Simulation summary

amorphous HfO2 with 6.7 OH per 100 Å² of surface, reaction WF6 → WF5* + F*, supercell area of 1.19 nm² by r²SCAN+rVV10 (remark: one patch of a glass that a learned potential made; other bonds change too) -> Bader net atomic charge of the reacting Hf at the saddle point 2.75 e, Bader net atomic charge of the reacting O at the saddle point -1.12 e, Bader net atomic charge of the reacting W at the saddle point 3.40 e, Bader net atomic charge of the reacting F at the saddle point -0.76 e
bare Cu(111), reaction Hf(NMe2)4 → Hf(NMe2)3* + NMe2* (Hf(NMe2)4 = tetrakis(dimethylamido)hafnium) at a full inhibitor layer of ethanol (bound by EtOH → C2H5O* + ½ H2; 4.7 per nm²), less one molecule per cell,, 1.48 nm² cell by r²SCAN+rVV10 (remark: an unconfirmed saddle; the inhibitors move aside, over an unknown barrier) -> Bader net atomic charge of the reacting Hf at the saddle point 2.45 e, Bader net atomic charge of the reacting N at the saddle point -1.13 e